{"formula": "Sc3AlSi2", "sg": "Immm", "xc": "optPBE-vdW", "elastic Debye temperature [K]": 539.2}
{"formula": "Al2SbAs", "sg": "P4/mmm", "xc": "PBEsol", "density of states within about 0.2 eV of the Fermi level [states/eV per atom]": 0.517, "mean Fermi velocity [10⁵ m/s]": 6.294}